Simulation summary

## amorphous gallium-zinc oxide (1:5 Ga:Zn), Zn atom (neighbours O at 1.89, 1.94 and 2.03 Å; nearest metal Zn at 2.83 Å; 1.94 Å from the defect) at an O vacancy (charge +1; the missing O was bonded to 1 Ga and 2 Zn; nearest metals Ga at 1.8 Å, Zn at 1.9 Å, Zn at 2.0 Å, Zn at 3.2 Å and Ga at 3.2 Å)
HSE06 on r²SCAN geometries results
remark: not checked against measurements; a learned potential made the glass; the isotropic part lacks core polarization; this form is never the stable one in HSE06
contact hyperfine coupling to the Zn-67 nucleus: 124 MHz
⁶⁷Zn hyperfine principal value (smallest in magnitude): 116 MHz
⁶⁷Zn hyperfine tensor eigenvalue of second-largest magnitude: 119 MHz
largest-magnitude principal value of the ⁶⁷Zn hyperfine tensor: 138 MHz

## amorphous InGaZnO4 with a low mass density of 5.24 g cm⁻³, Zn atom (neighbours O at 1.83, 1.91 and 2.08 Å; nearest metal Ga at 2.68 Å; 2.15 Å from the defect) at an O vacancy (charge +1; the missing O was bonded to 2 Ga and 2 Zn; nearest metals Ga at 1.7 Å, Zn at 2.1 Å, Zn at 2.3 Å, Ga at 2.6 Å and Zn at 3.5 Å)
r2SCAN meta-GGA results
remark: not checked against measurements; a learned potential made the glass; the structure isn't a minimum in HSE06; the isotropic part lacks core polarization; this form is never the stable one in HSE06
contact hyperfine coupling to the Zn-67 nucleus: 35.0 MHz
⁶⁷Zn hyperfine principal value (smallest in magnitude): 28.6 MHz
⁶⁷Zn hyperfine tensor eigenvalue of second-largest magnitude: 32.5 MHz
largest-magnitude principal value of the ⁶⁷Zn hyperfine tensor: 43.9 MHz

## amorphous In-Ga-Zn oxide (In:Ga:Zn = 1:3:6), Zn atom (neighbours O at 1.94, 1.95, 1.98 and 2.18 Å; nearest metal Ga at 2.78 Å; 2.96 Å from the defect) at interstitial H (charge 0; as H on metal; nearest metals Zn at 1.8 Å, Ga at 2.8 Å, Zn at 2.9 Å, Zn at 3.0 Å and Zn at 3.2 Å)
HSE06 on r²SCAN geometries results
remark: a learned potential made the glass; the structure isn't a minimum in HSE06; the isotropic part lacks core polarization; this form is never the stable one in HSE06
contact hyperfine coupling to the Zn-67 nucleus: -4.8 MHz
⁶⁷Zn hyperfine principal value (smallest in magnitude): -4.7 MHz
⁶⁷Zn hyperfine tensor eigenvalue of second-largest magnitude: -4.8 MHz
largest-magnitude principal value of the ⁶⁷Zn hyperfine tensor: -4.8 MHz